DFT results

Crystal & Space group & Case & Theory & Remark & Result & experiment \\
\hline
ruthenium metal & - & thin film exposing the (10$\bar{1}$0) face, ≈12 Å thick, Ru → Fe substitution at the outermost Ru sites & PBE & - & net magnetic moment 0.48 μB/atom & - \\
alpha-quartz silicon dioxide(0001) surface & P3$_{2}$21, no. 154 & 7.3 Å thick layer & PBEsol & - & surface energy 2.39 J/m2 & SiO2 (quartz, P3121): mean surface energy = 0.78 J/m² (powder) \\
PdAsSe(110) surface & P2$_{1}$3, no. 198 & 8.6 Å thick layer & WC & - & work function 5.11 eV & - \\
Na4AgCl5 & C2/m & Se substituting for Cl (site 3 of 3), 1 in 15 & PBEsol & - & net spin moment of the cell 1 μB; largest spin moment on one atom 0.348 μB & - \\
rubidium trisulfide(100) surface & Cmc2$_{1}$, no. 36 & 7.6 Å thick layer & HSE06@PBE & - & ionization energy 5.04 eV & - \\
Sn$_{2}$Re$_{2}$AsS$_{7}$ & Cm, no. 8 & pair arrangement: intermediate & r2SCAN & doubtful: it includes the strain energy of another functional's geometry & interaction energy of the pair (negative for attraction) 0.180 eV & - \\
MgZnO2 & Pmc21 & - & r²SCAN+rVV10 & - & formation energy -2.28 eV/atom & - \\
MnNiAl$_{2}$ & P4/mmm, no. 123 & - & r2SCAN & - & density of states within about 0.2 eV of the Fermi level 0.454 states/eV per atom; mean Fermi velocity 4.893 10⁵ m/s; spin polarisation near the Fermi level 7.88 %; largest spin moment on one atom 2.997 μB & - \\